Calculations on Ce on Zr's site in ZrO2 (space group Pca21) with r2SCAN (remark: this charge state isn't settled) yield a dNN(Ce–O) at q = +2 of 2.11 Å and a Ce dopant offset from the lattice site at q = +2 of 0.16 Å.